With HSE06, we obtain for Zr2C (P-3m1) (on the lattice of Ti2C) a calculated VBM–CBM gap of 0.00 eV. With LDA, we obtain for W3Co3Al2 (R32) a calculated VBM–CBM gap of 0.00 eV. With HSE06, we obtain for MgAl2O4 (R3m) (-2.4% uniaxial strain along [11-20]) a calculated VBM–CBM gap of 6.66 eV. With B3PW91, we obtain for alpha-Y2Si2O7 (+0.5% uniaxial strain along [001]) a calculated VBM–CBM gap of 6.85 eV. Calculations on ordered Mg0.5Hg0.5Te (Pmn21) (-1.5% uniaxial strain along [010]) with rev-vdW-DF2 yield a calculated VBM–CBM gap of 0.49 eV. Calculations on Li2ZnGeS4 (Fmm2) with PBEsol yield a calculated VBM–CBM gap of 2.14 eV. Measurements on Li2ZnGeS4 (β, monoclinic, Pc) find a band gap of 3.49 eV. Calculations on Zr2MoGe6 (C222) with HSE06 yield a calculated VBM–CBM gap of 0.00 eV. With HSE06, we obtain for ordered PbZnS1.5Te0.5 (Amm2) (at 1 GPa) a calculated VBM–CBM gap of 0.88 eV.